DFT results

Calculations on Ca2MgPd2 (space group Immm) with DFT (r2SCAN) yield an E_form of -0.7 eV atom⁻¹.
Calculations on Al₂Ag₆Ca (space group #123) with DFT (r2SCAN) yield an E_form of -0.1 eV atom⁻¹.